We ran GGA-PBEsol on SrPtAs (strontium platinum arsenide) in P-6m2, #187 and found that its resistivity from phonons at 300 K (in the basal plane) is 25.10 μΩ cm, its resistivity from phonons at 300 K (along c) is 184.1 μΩ cm, its electron-phonon coupling constant λ is 0.696 and its electrons' mean free path at 300 K is 4.166 nm.
We ran GGA-PBEsol on the Sc-Zr-Zn compound ScZr$_{4}$Zn in Cmmm, #65 and found that its density of states within about 0.2 eV of the Fermi level is 1.109 states/eV per atom, its shear modulus (Hill average) is 29.10 GPa, its Young's modulus (Hill average) is 78.54 GPa, its Poisson's ratio (Hill average) is 0.350, its longitudinal speed of sound in a polycrystal is 4.466 km/s and its transverse speed of sound in a polycrystal is 2.148 km/s.